DFT results

crystal  space group  case  method  remark  result
Hg8Se5Te3  #156  -  PBEsol  metallic, and in good metals electrons carry most of the heat; the lattice part leaves out scattering by electrons, so may be too high  lowest zone-centre optic mode frequency (negative when imaginary) 11.94 1/cm; average lattice thermal conductivity at 300 K 0.588 W m-1 K-1; in-plane (⊥ c) lattice thermal conductivity at 300 K 0.526 W m-1 K-1; κL along the c axis at 300 K 0.712 W m-1 K-1; mean κ_lat of the monoisotopic crystal at T = 300 K 0.589 W m-1 K-1
PtCoNi2Si2  #99  fixed PtPdNi2Si2 cell  r2SCAN  -  lowest zone-centre optic mode frequency (negative when imaginary) 87.62 1/cm
In7P4Sb3  R3m  -  PET-OMAD-S (machine-learned potential)  -  lowest zone-centre optic mode frequency (negative when imaginary) 22.78 1/cm; average lattice thermal conductivity at 300 K 5.490 W m-1 K-1; in-plane (⊥ c) lattice thermal conductivity at 300 K 6.065 W m-1 K-1; κL along the c axis at 300 K 4.340 W m-1 K-1; mean κ_lat of the monoisotopic crystal at T = 300 K 5.502 W m-1 K-1
vanadium disulfide  #160  -  r2SCAN+D3(BJ)  -  lowest zone-centre optic mode frequency (negative when imaginary) 216.7 1/cm
V3Au2  #139  -  HSE06  -  lowest zone-centre optic mode frequency (negative when imaginary) 64.87 1/cm
Hf2S3Se  #6  -0.75% (100) biaxial strain  HSE06+D3  -  lowest zone-centre optic mode frequency (negative when imaginary) 58.84 1/cm
Pd3Zn  #221  +1.5% (001) biaxial strain  HSE12  -  lowest zone-centre optic mode frequency (negative when imaginary) 121.1 1/cm
MgNbOsGa  #216  -  PET-MAD-S 1.6+D3(BJ) (machine-learned potential)  -  lowest zone-centre optic mode frequency (negative when imaginary) 161.0 1/cm
Ir2CoAl4  R-3m  -  r2SCAN  -  lowest zone-centre optic mode frequency (negative when imaginary) 76.58 1/cm
orthorhombic B19 nitinol  -  -  PBEsol  -  lowest zone-centre optic mode frequency (negative when imaginary) 116.2 1/cm
Zr2TaNbGe2  #71  -3% (001) biaxial strain  HSE06  -  lowest zone-centre optic mode frequency (negative when imaginary) 129.3 1/cm
Sr2AgGa  #38  -  MACE-MPA-0 (machine-learned potential)  doubtful: it relaxed to a cell whose proportions differ from the given one's by over 8%  lowest zone-centre optic mode frequency (negative when imaginary) 73.88 1/cm
Cd3ZnTe4  #38  -1.5% [100] uniaxial strain  r2SCAN  -  lowest zone-centre optic mode frequency (negative when imaginary) 28.19 1/cm
Ca2Fe2Ge2C  C2/m  -  PET-OMat-S (machine-learned potential)  -  lowest zone-centre optic mode frequency (negative when imaginary) 116.8 1/cm
In4NP2As  P3m1  -  HSE06  -  lowest zone-centre optic mode frequency (negative when imaginary) 39.52 1/cm
yttrium(III) sulfide  #15  -  r2SCAN  -  lowest zone-centre optic mode frequency (negative when imaginary) 93.90 1/cm; average lattice thermal conductivity at 300 K 4.299 W m-1 K-1; mean κ_lat of the monoisotopic crystal at T = 300 K 4.313 W m-1 K-1
calcium orthogermanate  #55  -  SevenNet-0 (machine-learned potential)  -  lowest zone-centre optic mode frequency (negative when imaginary) -44.53 1/cm
Cd4ZnSTe4  #160  -0.5% (11-20) biaxial strain  PBEsol  -  lowest zone-centre optic mode frequency (negative when imaginary) 21.29 1/cm
LiHg2BSe4  I-4  -  PBEsol  -  lowest zone-centre optic mode frequency (negative when imaginary) 28.05 1/cm
Pb2TeI2  R-3m  -  vdW-DF3-opt2  -  lowest zone-centre optic mode frequency (negative when imaginary) 39.31 1/cm
CaMgAu2Si  I-4m2  -  BEEF-vdW  -  lowest zone-centre optic mode frequency (negative when imaginary) 39.61 1/cm
3R delafossite YCuO2  -  (11-20) biaxial strain, ε∥ = +2%, ε⊥ = 0  r2SCAN  -  lowest zone-centre optic mode frequency (negative when imaginary) 124.9 1/cm; average electronic part of the relative permittivity 4.550; n∞ (orientational average) 2.133
CsI2  #12  +2% (100) biaxial strain  r2SCAN  -  lowest zone-centre optic mode frequency (negative when imaginary) 12.29 1/cm; average electronic part of the relative permittivity 3.902; n∞ (orientational average) 1.975
YHfAg4  #65  -  PET-OMat-S (machine-learned potential)  -  lowest zone-centre optic mode frequency (negative when imaginary) 29.45 1/cm
Cd2Zn2SSe3  #38  -  HSE06  -  lowest zone-centre optic mode frequency (negative when imaginary) 40.97 1/cm
lanthanum lutetium oxide  #194  -  SevenNet-0+D3(BJ) (machine-learned potential)  -  lowest zone-centre optic mode frequency (negative when imaginary) 55.95 1/cm
BaPtPb3  #107  -  r2SCAN  -  lowest zone-centre optic mode frequency (negative when imaginary) 39.82 1/cm
Nb2W2C3  #160  -  PET-OMAD-S (machine-learned potential)  -  lowest zone-centre optic mode frequency (negative when imaginary) 72.32 1/cm
HfSiSe4  #141  -  r2SCAN  -  lowest zone-centre optic mode frequency (negative when imaginary) -37.86 1/cm; average electronic part of the relative permittivity 9.614; n∞ (orientational average) 3.101
In3Al2PSb4  #160  (0001) biaxial strain, ε∥ = +3%, ε⊥ = 0  GAM  -  lowest zone-centre optic mode frequency (negative when imaginary) 26.55 1/cm
Mg3InGaO6  R3m  -  PBEsol  -  lowest zone-centre optic mode frequency (negative when imaginary) 60.27 1/cm; average electronic part of the relative permittivity 3.660; n∞ (orientational average) 1.913; birefringence Δn (ne − no) -0.057
LiNbTeO6  #146  -  PET-OMat-S (machine-learned potential)  -  lowest zone-centre optic mode frequency (negative when imaginary) 156.4 1/cm; average lattice thermal conductivity at 300 K 9.736 W m-1 K-1; in-plane (⊥ c) lattice thermal conductivity at 300 K 8.810 W m-1 K-1; κL along the c axis at 300 K 11.59 W m-1 K-1; mean κ_lat of the monoisotopic crystal at T = 300 K 9.810 W m-1 K-1